First-principles data

We ran r2SCAN on the cesium nickel oxide Cs₂Ni₆O₇ [Pnnm] and found that its magnetization M is 0.00 μ_B/atom.
We ran PW91 on Pt2Pd2GeSi3 [Pm] and found that its density of states N(E) averaged over approximately EF ± 0.2 eV is 0.262 states/eV per atom.